First-principles data

La2FeAlSe6 in Fm-3m
functional: AM05
density of states within about 0.2 eV of the Fermi level: 0.762 states/eV per atom
spin polarisation near the Fermi level: -42.10 %
largest spin moment on one atom: 2.679 μB

Cu3PTe4 in I-42m
functional: HSE06 hybrid DFT
computed band gap: 0.0 eV

TiMoTaC3 in C2/m
functional: HSE06 hybrid DFT
remark: doubtful: it includes the strain energy of another functional's geometry
energy of formation: -0.6 eV/atom

ordered GaP0.6As0.4 in C2
functional: GFN1-xTB (tight binding)
volume: 23 Å³/atom

CuCo3Au3In3 in P3m1
functional: r2SCAN meta-GGA
remark: doubtful: it includes the strain energy of another functional's geometry
energy of formation: 0.1 eV/atom

LaPd6Bi in P4/mmm
functional: WC
remark: doubtful: it includes the strain energy of another functional's geometry
energy of formation: -0.5 eV/atom

Cd5SSeTe3 in Cm
functional: r2SCAN meta-GGA
volume: 32 Å³/atom

CdZrSi2O7 in C2, -3% [100] uniaxial strain
functional: GW (G0W0@HSE06)
computed band gap: 6.5 eV

VMoNi8 in Pmmm
functional: SevenNet-l3i5 (machine-learned potential)
lowest optical phonon at the zone centre (negative if imaginary): 43.49 cm⁻¹

V2NbCu3 in P4/mmm
functional: SevenNet-0 (machine-learned potential)
shear modulus (Hill average): 38.30 GPa
Young's modulus (Hill average): 105.3 GPa
elastic constant C11: 166.6 GPa
elastic constant C12: 112.1 GPa
elastic constant C13: 134.8 GPa
elastic constant C33: 175.1 GPa

Pu3Si2 in P4/mbm
functional: r2SCAN meta-GGA
net moment: 3.4 μB/atom

rock-salt TlCl, (110) biaxial strain, ε = +2%
functional: GAM
energy relative to the unstrained cell: 1.749 meV/atom
mean in-plane stress, positive in tension: 0.526 GPa

NaBe4Bi3 in R-3m
functional: r2SCAN meta-GGA
volume: 22 Å³/atom

Ni7AgCuSn3 in Imm2
functional: r2SCAN meta-GGA
volume: 13 Å³/atom

Ca3Ga4Si2 in C2/m, +1% [100] uniaxial strain
functional: r2SCAN meta-GGA
density of states within about 0.2 eV of the Fermi level: 0.265 states/eV per atom
energy relative to the unstrained cell: 0.506 meV/atom
uniaxial stress, positive in tension: 0.854 GPa

Ta3Hg in Pm-3n
functional: r2SCAN meta-GGA
remark: doubtful
density of states within about 0.2 eV of the Fermi level: 1.546 states/eV per atom